Computed values

- rhodium germanide (RhGe), film, in (001) orientation,, ~10 Å thick: rSCAN D(E) averaged from about 0.2 eV below to about 0.2 eV above E_F 0.534 states/eV per atom
- AlGaO3 (Pmn21), (100) surface plane, t_film = 7.7 Å: DFT-PBEsol average nearest-neighbor distance ⟨d_NN⟩ 1.733 Å, film thickness measured between the outermost atomic centers 7.188 Å, shortest interatomic distance 1.686 Å